Simulation summary

We ran DD-PBE0 on HSE06 geometries on a vacancy–Al defect pair (VO–AlTi) in tetragonal SrTiO3 [I4/mcm] (charge +2, spin 1/2, on the O site with 4 Sr and 2 Ti at a mean 2.49 Å, about C1 symmetry, nucleus: Sr with 12 O at 2.65 to 2.91 Å, 2.79 Å from the atom with the most spin) (remark: some of the distortion may be the host's own; the isotropic part lacks core polarization) and found that its isotropic ⁸⁷Sr hyperfine coupling a is 3.63 MHz and its axial ⁸⁷Sr hyperfine coupling b (A∥ = a + 2b) is 0.21 MHz.
When a substitutional Sr impurity at the Zr site (SrZr) in monoclinic ZrO2 [P2_1/c] (charge -1, spin 1/2, about C1 symmetry, nucleus: Sr with 7 O at 2.29 to 2.49 Å, part of the defect, 2.38 Å from the atom with the most spin) is calculated with PBEsol on HSE06 geometries (remark: this charge is never the stable one; the isotropic part lacks core polarization), the isotropic ⁸⁷Sr hyperfine coupling a is -13.6 MHz and the axial ⁸⁷Sr hyperfine coupling b (A∥ = a + 2b) is -5.62 MHz.